Q: What does r2SCAN molecular dynamics give for one impact of a neutral 14.3 eV Xe atom on clean (111) surface of platinum (incident at 45° from the normal, on a line that passes 0.97 Å from Pt at the top and 1.34 Å from Pt at the top, slab at 0 K) (remark: one trajectory, not a mean)?
A: The largest depth attained by Xe along the inward normal from the uppermost host atom (negative above it) is -1.56 Å, the closest-approach distance r_min of the projectile to any platinum atom is 2.00 Å and the energy of the most energetic Pt recoil in the target is 4.48 eV.